Calculated properties

r²SCAN+U gives triclinic LiCo(PO4)F (P-1) a bulk modulus B of 92 GPa. r²SCAN0 predicts that triclinic Rb3Ba2W2O8(AsO4) (P-1) has a formation energy per atom of -2.43 eV/atom. Boltzmann equation in r²SCAN+U predicts that cubic Cu3WO6 (Pa-3) (temperature: 300) (remark: without scattering by spins) has an average lattice thermal conductivity at room temperature from the Boltzmann transport equation with r2SCAN+U of 1.56 W/m-K, a smallest principal value of the lattice thermal conductivity tensor at room temperature from the Boltzmann transport equation with r²SCAN+U of 1.56 W/m-K and a κ_lat anisotropy ratio (max/min) at room temperature from BTE calculations using r2SCAN with a Hubbard U correction of 1.00. r2SCAN meta-GGA predicts that hexagonal AgCl (silver chloride) (P63/mmc) has an ε(0) of 8.8. In the lab, AgCl (cerargyrite, Fm-3m) shows a static permittivity of 12.3. HSE06 hybrid DFT gives MgGa2N2 (R-3m) (temperature: 300) a largest eigenvalue of the κ_l tensor at room temperature (HSE06 + BTE) of 23.01 W/m-K, an isotropic average of κ_l at room temperature in the absence of isotopic disorder (HSE06 Boltzmann transport calculation) of 23.82 W/m-K, a proportion of heat-carrying phonon scattering due to 4-phonon interactions at room temperature (Peierls-Boltzmann equation, HSE06 hybrid functional) of 3.7 %, a phonon mean free path at 50% cumulative lattice thermal conductivity at room temperature (BTE, HSE06) of 47.6 nm, an a-axis lattice thermal conductivity at room temperature (BTE, HSE06) of 23.01 W/m-K and a lattice contribution to the thermal conductivity along b at room temperature (Boltzmann transport, HSE06 hybrid functional) of 23.01 W/m-K. GGA-PBEsol predicts that monoclinic Cu7MgGe8O24 (P2/m) has a volume of 12.4 Å³/atom. r2SCAN meta-GGA gives cubic Zr2SiN4 (100) (Fd-3m) a γ_surf of 1.34 J/m². r2SCAN meta-GGA gives rhombohedral Ag2Sc3AsTe4 (R-3m) a computed band gap of 0.00 eV.